Formula	Case	Functional	N(E) within ~0.4 eV of E$_{F}$ [states/eV per atom]
tantalum niobium silver sulfide TaNbAgS$_{4}$	sheet	HSE	0.325